Calculated properties

formula; system; theory; remark; length of the shortest adsorbate-to-surface Ru-W bond [Å]; length of the shortest adsorbate-to-surface C-W bond [Å]; length of the shortest adsorbate-to-surface O-W bond [Å]; largest C-O bond length change upon adsorption [Å]; largest Ru-C bond length change upon adsorption [Å]; largest change in carbon-carbon bond length on adsorption [Å]
tricarbonyl(2,3-dimethylbutadiene)ruthenium adsorbed on bare W(110); intact molecule, surface coverage 0.88 nm^-2; r²SCAN+rVV10; at best metastable, as a reacted form is lower in r2SCAN+rVV10; 2.73; 2.16; 2.13; 0.220; 0.109; -0.015